Simulation summary

Compound & Case & Functional & Remark & Standard reduction potential on the SHE scale [V] \\
\hline
reduction [WO$_{2}$F(OH)$_{2}$(H$_{2}$O)]⁻ + e⁻ → [WOF(OH)$_{4}$]²⁻ in water & - & LC-ωPBE-D3(BJ)/SMD//B3LYP-D4 with no outer waters and a literature proton hydration energy & the same calculation in ωB97M-V/SMD missed its lab check; the method's mean absolute error on like measurements is 0.44 V & -1.23 \\
single-electron reduction [CuF$_{3}$(H$_{2}$O)$_{3}$] → [CuF$_{3}$(H$_{2}$O)$_{3}$]⁻ in aqueous solution & - & ωB97M-V/SMD//B3LYP-D4 with 12 explicit outer waters & the method's mean absolute error on like measurements is 0.19 V & 2.84 \\
reduction [WOCl(OH)$_{3}$(H$_{2}$O)]⁻ + e⁻ → [WCl(OH)$_{5}$]²⁻ in water & - & PBE0-D3(BJ)/SMD//B3LYP-D4 with no outer waters and a literature proton hydration energy & the same calculation in ωB97M-V/SMD missed its lab check; the method's mean absolute error on like measurements is 0.38 V & -1.64 \\
single-electron reduction of the [TiCl(OH)$_{4}$(H$_{2}$O)]⁻ monoanion to the [TiCl(OH)$_{4}$(H$_{2}$O)]²⁻ dianion in aqueous solution & - & r²SCAN-D4/SMD//B3LYP-D4 with 12 explicit outer waters & the method's mean absolute error on like measurements is 0.30 V & -1.22 \\
single-electron reduction [WOF$_{4}$(H$_{2}$O)] → [WOF$_{4}$(H$_{2}$O)]⁻ in aqueous solution & - & ωB97M-V/SMD//B3LYP-D4 with no outer waters and a literature proton hydration energy & this method missed its lab check; the method's mean absolute error on like measurements is 0.49 V & 0.15 \\
half-reaction [Sn(C$_{2}$O$_{4}$)(OH)$_{3}$(H$_{2}$O)]⁻(aq) + 2 H⁺(aq) + 2 e⁻ → [Sn(C$_{2}$O$_{4}$)(OH)(H$_{2}$O)]⁻(aq) + 2 H$_{2}$O & ligand, in any protonation state: oxalate & ωB97M-V/SMD//B3LYP-D4 with 12 explicit outer waters & the method's mean absolute error on like measurements is 0.19 V & 0.09 \\
the aqueous half-reaction [Sn(C6H5O7)(OH)2(H2O)]⁻ + 2 H⁺ + 2 e⁻ ⇌ [Sn(C6H5O7)(H2O)]⁻ + 2 H2O & ligand, in any protonation state: citrate & LC-ωPBE-D3(BJ)/SMD//B3LYP-D4 with no outer waters & the same calculation in ωB97M-V/SMD missed its lab check; the method's mean absolute error on like measurements is 0.44 V & 0.17 \\
aqueous half-reaction [CeF2(H2O)7]²⁺ + e⁻ ⇌ [CeF2(H2O)6]⁺ + H2O & - & LC-ωPBE-D3(BJ)/SMD//B3LYP-D4 with no outer waters and a literature proton hydration energy & the same calculation in ωB97M-V/SMD missed its lab check; the method's mean absolute error on like measurements is 0.44 V & 2.18 \\